Computed values

| crystal | space group | theory | remark | alloy formation enthalpy from the R-3m parent compounds Y<sub>2</sub>AlCo<sub>3</sub> and Y<sub>2</sub>AlIr<sub>3</sub> [meV/atom] |
|---|---|---|---|---|
| monoclinic Y<sub>2</sub>AlCo<sub>2</sub>Ir | C2/m | revTPSS | doubtful: it includes the strain energy of another functional's geometry | -22.53 |